cubic yttrium oxide [No. 206], Zr_Y–O_i complex, charge 0, spin 1/2, on the Y site with 6 O at a mean 2.28 Å, about C1 symmetry, nucleus: Y with 7 O at 2.23 to 2.52 Å, 2.52 Å from the atom with the most spin by DFT-HSE06 (remark: this charge is never the stable one; the isotropic part lacks core polarization) → smallest-magnitude principal component of A(⁸⁹Y) 1.02 MHz, ⁸⁹Y principal hyperfine coupling constant (intermediate in magnitude) 1.05 MHz, yttrium-89 principal hyperfine coupling of greatest magnitude -3.18 MHz